Calculated properties

Crystal	Space group	System	Functional	Remark	Result
α-cristobalite SiO2(101) with 4.9 single silanols per nm²	-	reaction Ge-O-H* + GaMe3 → Ge-O-GaMe2* + CH4 (next cycle's ligand exchange; following O-H* + GeCl4 → O-GeCl3* + HCl and then O-GeCl3* + H2O → O-GeCl2(OH)* + HCl and then O-GeCl2(OH)* + H2O → O-GeCl(OH)2* + HCl and then O-GeCl(OH)2* + H2O → O-Ge(OH)3* + HCl; the grafted Ge is bonded to one O of the surface), 1.63 nm² cell	HSE06-D3(BJ)//r2SCAN+rVV10	-	E_LUMO of the reacted slab vs. vacuum (any gas-phase product removed) -1.42 eV
monoclinic hafnia	P2_1/c, monoclinic	pair made of a copper interstitial and magnesium incorporated on the hafnium sublattice (Cu_i–Mg_Hf), charge 0, spin 1/2, about C1 symmetry, nucleus: Hf with 7 O at 2.00 to 2.28 Å, 3.77 Å from the atom with the most spin	HSE06	-	Voronoi spin population of the atom 0.003 electrons; atomic d spin population ρ_d (PAW sphere) 0.002 electrons
CH3CNCH3* dissociation to CH3CNCH2* and H* on NiSi(010) with mixed Ni/Si termination (indexed with b < a < c)	-	-	optB88-vdW//rev-vdW-DF2	not checked against measurements	reaction energy for separately adsorbed reactants and products 0.23 eV
initially bare α-Al2O3(0001), after replacing 5.1 O per nm² by S	-	reaction O(surface) + 1/2 S2(g) → S(surface) + 1/2 O2(g), A = 1.37 nm² per surface cell	r2SCAN+rVV10	not checked against measurements; a rebuilt layer, which a real surface needn't reach	mean energy of reaction for building up this coverage from zero 2.34 eV
wurtzite zinc oxide	P6_3mc, hexagonal	nickel incorporated on the zinc sublattice (Ni_Zn), charge 0, spin 1, about Cs symmetry, nucleus: Ni with 4 O at 1.96 to 1.99 Å, part of the defect and with the most spin	HSE06	-	Voronoi spin population of the atom 1.790 electrons; spin-up minus spin-down s occupation in the atom's PAW sphere 0.006 electrons; integrated p spin density inside the atomic PAW sphere 0.017 electrons; atomic d spin population ρ_d (PAW sphere) 1.712 electrons
4H-silicon carbide	-	pair made of an oxygen interstitial and aluminum incorporated on the silicon sublattice (O_i–Al_Si), charge-state-specific ground-state geometry	DD-r2SCAN	not checked against measurements	P_min (q = 0), lowest principal value of the elastic dipole tensor P_ij (P > 0 for expansion) 12.8 eV; P_2 (q = 0), elastic dipole tensor eigenvalue with P_1 ≤ P_2 ≤ P_3 (positive for expansion) 13.0 eV; largest eigenvalue of the defect force-dipole tensor at charge 0 (positive when the defect expands the lattice) 31.2 eV
gaseous Ni(allyl)(hfac)	-	name: (allyl)(hexafluoroacetylacetonato)nickel	ωB97M-V without VV10//ωB97X-D3(BJ)	not checked against measurements	mean static electronic polarizability ⟨α⟩ 20.1 Å3
HCO on Ir(111) at an initial Cp coverage of 1.9 nm⁻²	-	lateral cell area: 1.61 nm²	rev-vdW-DF2	this method missed its lab check on clean surfaces; the layer has a lower arrangement that the search missed	formation energy referenced to gas-phase CH4, H2O and H2 1.25 eV
amorphous Ga2O3 (a-Ga2O3)	-	O atom (bonded to 3 Ga at 1.83 to 1.98 Å), no defects, quench #7	LAK on r2SCAN geometries	such values missed their lab check; a learned potential made the glass	oxygen-17 quadrupolar coupling C_Q 4.60 MHz
loss of one H atom from adsorbed CH3CH2CH2 to the Al/Ru-terminated RuAl(110) surface, leaving CH3CHCH2* and H*	-	-	r2SCAN+rVV10//rev-vdW-DF2	not checked against measurements; the slab's lower magnetic state isn't used	reaction energy for separately adsorbed reactants and products -0.51 eV
hydroxylated m-ZrO2(-111) with 4.5 bridging OH per nm²	-	reaction O-H* + Si2Cl6 → O-Si(SiCl3)Cl2* + HCl (first ligand exchange; SiCl3 = trichlorosilyl), lateral cell size 1.33 nm²	r2SCAN+rVV10	-	highest occupied level of the slab relative to the vacuum level before the reaction -6.53 eV; slab LUMO energy relative to vacuum before the reaction step -2.10 eV; vacuum-referenced highest occupied level of the reacted slab once any volatile product has desorbed -6.99 eV; E_LUMO of the reacted slab vs. vacuum (any gas-phase product removed) -2.98 eV
tetragonal STO	I4/mcm, tetragonal	cobalt incorporated on the titanium sublattice (Co_Ti), charge +1, spin 1, about C1 symmetry, nucleus: O with 1 Co at 1.86 Å, 1 Ti at 2.11 Å and 3 Sr at 2.65 to 2.75 Å, 1.86 Å from the atom with the most spin	HSE06	a lower, rearranged state exists; some of the distortion may be the host's own	isotropic hyperfine parameter a for ¹⁷O -3.06 MHz; ¹⁷O anisotropic hfi parameter (A∥ − a)/2 11.6 MHz; ¹⁷O quadrupole coupling constant -10.5 MHz; asymmetry parameter η 0.05; Voronoi spin population of the atom -0.128 electrons; spin-up minus spin-down s occupation in the atom's PAW sphere -0.001 electrons
a-InZnO (In:Zn = 1:3)	-	O atom (bonded to 4 In at 2.11 to 2.51 Å), no defects, quench #6	LAK on r2SCAN geometries	such values missed their lab check; a learned potential made the glass	oxygen-17 quadrupolar coupling C_Q 1.84 MHz
amorphous In-Ga-Zn-O (In:Ga:Zn = 10:1:1)	-	O atom (bonded to 2 In and 1 Ga; 3.57 Å from the defect) at interstitial H (charge +1; as a hydroxyl; nearest metals In at 2.8 Å, Zn at 2.8 Å, In at 2.9 Å, Ga at 3.4 Å and In at 3.7 Å)	r2SCAN	not checked against measurements; a learned potential made the glass; includes a lasting rearrangement of the glass; without the cell's charged background, about 0.2 eV higher per unit of positive charge; with the core hole its sign may differ	O 1s binding energy shift in the initial-state approximation, relative to the O mean in the pristine film 0.29 eV; initial-state O 1s core-level shift (CLS) from the same atom's binding energy in the pristine structure -0.10 eV
AuAl2 (purple plague)	Fm-3m, cubic	vacancy-assisted scandium migration, substituting for Al, as a complex with a vacant Al site	r2SCAN	-	q_Bader(Sc) at the transition state 1.64 e; Sc magnetic moment at the saddle point 0 μB; relaxation volume at the saddle point 8.9 Å3; shortest Sc–Au separation in the transition-state geometry 2.67 Å; shortest Sc–Al separation in the transition-state geometry 3.07 Å
HfZrO4 (HZO)	Pc, monoclinic	pair made of silicon incorporated on the hafnium sublattice and lanthanum incorporated on the zirconium sublattice (Si_Hf–La_Zr), polar orthorhombic phase, alternating Hf and Zr (001) layers, charge state -1, C1 symmetry	RPBE at r2SCAN's lattice	-	average Si–O bond length over 4 bonds to the defect Si 1.697 Å